Calculated properties

Within r2SCANh, Tc2BiLaO10 in P1 is found to have a computed band-gap energy of 3.3 eV.

BePa2B10 in I4/mmm was studied in DFT (r2SCAN), where its density equals 7.80 g/cm³, its ΔE vs. competing phases equals 32 meV per atom, its E_coh per atom equals 6.49 eV per atom and its DOS at E_F equals 0.42 per eV per atom.